Within PBEsol, MgBeSn₂As₄ (I-4, #82) is found to have a formation energy of -0.20 eV per atom.
MnRhTe (F-43m, #216) was studied in MACE-MPA-0 (machine-learned potential), where its formation energy equals -0.29 eV per atom.
Within SCAN+rVV10, BaBi₂ZrO₆ (R-3, #148) is found to have a formation energy of -2.31 eV per atom.
Within LDA, Li₂ZnSnS₄ (I-42m, #121) is found to have a formation energy of -0.98 eV per atom.
Hf3N2 (R3m) was studied in r2SCAN+rVV10, where its formation energy equals -1.65 eV per atom.
BaRh₂Cu (R-3m, #166) was studied in PET-OMAD-S (machine-learned potential), where its formation energy equals 0.00 eV per atom.
Within LDA, ordered Ga₀.₅Al₀.₅BN₂ (R3m, #160) (remark: doubtful: it includes the strain energy of another functional's geometry) is found to have a formation energy of -1.27 eV per atom.
Ge₆SiC (Pm, #6) was studied in PET-OMAD-S (machine-learned potential), where its formation energy equals 0.27 eV per atom.
Within HSE06, ordered Y₂In₀.₅Al₀.₅ (P-6m2, #187) is found to have a formation energy of -0.42 eV per atom.
Within r2SCAN, zinc aluminum selenide (P-42m, #111) is found to have a formation energy of -0.98 eV per atom.
Within PBEsol, RaPtBr₆ (R-3m, #166) is found to have a formation energy of -1.14 eV per atom.
Within PBEsol, MoCo2NiAl2 (I4mm) is found to have a formation energy of -0.41 eV per atom.
Within PET-OMAD-S (machine-learned potential), Cu₂Al (Cmmm, #65) is found to have a formation energy of -0.20 eV per atom. Experimentally, Cu2Al (phase not stated) has a formation enthalpy of -16.5 kcal/mol (298 K).
Sn₃Pb₂SeTe₄ (C2/m, #12) was studied in HSE06, where its formation energy equals -0.37 eV per atom.
Ir₂MnAl (P4/mmm, #123) was studied in PET-OMat-S (machine-learned potential), where its formation energy equals -0.57 eV per atom.
Na₂CdI₄ (Cmmm, #65) was studied in r2SCAN+D3(BJ)-ATM, where its formation energy equals -1.35 eV per atom.